Calculated properties

hexagonal scandium aluminate (ScAlO₃) (space group #194) / mBJ / CBM effective mass: 1.83 m_e
CsCl-type cesium iodide, 2 GPa / r2SCAN / CBM effective mass: 0.46 m_e [expt.: CsI (CsCl type, Pm-3m) at ambient pressure: electron mass = 0.96 m_e (polaron mass)]
tetragonal Ba₄Hf₂O₁₂TiZr (space group #107), uniaxially strained by -1% along [100] / PBEsol / CBM effective mass: 0.67 m_e
titanium dioxide-II, under uniaxial strain of +1% in the [001] direction, other dimensions fixed / LDA (remark: doubtful) / CBM effective mass: 1.82 m_e [expt.: unstrained TiO2 (anatase, I41/amd): electron mass = 1 m_e (single crystal)]
orthorhombic B₃GaN₂P₂ (space group #25) / optB86b-vdW / CBM effective mass: 0.51 m_e
tetragonal F₇K₂Mn₂Rb (space group #139), +1% equibiaxial strain in (001) / vdW-DF (remark: not the ground state) / CBM effective mass: 2.98 m_e
tetragonal NbO₈ScSi₂ (space group #119), -1.2% equibiaxial strain in (110) / r2SCAN / CBM effective mass: 1.93 m_e
monoclinic ordered WSe₁.₅S₀.₅ (space group #8), +1.5% equibiaxial strain in (100) / PBE+D3(BJ) (remark: doubtful) / CBM effective mass: 0.56 m_e
monoclinic Al₂GaIn₂N₈Y₃ (space group #8), uniaxially strained by +1.2% along [100] / r2SCAN / CBM effective mass: 0.65 m_e
monoclinic CdMg₃O₈Zn₄ (space group #6) / PBE / CBM effective mass: 0.22 m_e
monoclinic Cl₂NbS₂ (space group #12), under uniaxial strain of -2.4% in the [100] direction, other dimensions fixed / PBE+D3(BJ) / CBM effective mass: 0.88 m_e
BiSb3Se6, sheet / GLLB-SC / CBM effective mass: 0.14 m_e